formula; method; nearest-neighbour Pt_ads–Si_surf distance [angstrom]; nearest-neighbour distance from adsorbate Pt to surface Pt [angstrom]; nearest-neighbour C_ads–Si_surf distance [angstrom]; max. Pt-C bond length (adsorbate) [angstrom]; d_max(C-C) within the adsorbate [angstrom]
Pt(cyclo[CH2CH2CHCHCH2CHCHCH]) adsorbed on Si-terminated PtSi(011) (axes b < a < c); rev-vdW-DF2; 2.45; 2.77; 1.93; 2.23; 1.55